{"compound": "H/4H-SiC(0001) at a coverage of one H on every surface Si site", "system": "etch step (*C)SiH3 + H(g) → *C• + SiH4(g) (H• breaking the last Si-C back bond, from the Si side; once the site has reacted with 2 H2), in-plane cell area of 0.98 nm²", "method": "HSE06-D3(BJ)//r2SCAN+rVV10", "remark": "this method missed its lab check on barriers; a lower path may exist; on the hexagonally stacked one of this polytype's two terraces; other bonds change too; semilocal DFT tends to lower or remove radicals' barriers", "activation barrier (from the adsorbed state) [eV]": 0.24, "transition-state energy (relative to the separated reactants) [eV]": 0.22, "overall barrier (largest rise from any state to a later one, desorption included) [eV]": 0.35}
{"compound": "SiO₂(101) (α-cristobalite, 4.9 single silanols/nm²)", "system": "reaction O-AlMe2* + OH → O-AlMe(OH)* + Me (ligand's substitution by a radical; following O-H* + AlMe3 → O-AlMe2* + CH4; the grafted Al is bonded to one O and one OH of the surface), simulation cell of area 1.63 nm²", "method": "HSE06-D3(BJ)//r2SCAN+rVV10 with a ωB97M-V cluster correction", "remark": "not checked against measurements; an electron probably moves on adsorption; the surface has already gained unpaired spins", "activation barrier (from the adsorbed state) [eV]": 0.07}